Simulation summary

Within DFT-HSE06, orthorhombic LaAuOS (Cmme) is found to have a computed largest energy gap near the Fermi level of 1.606 eV and a computed HOMO-LUMO gap of 1.606 eV.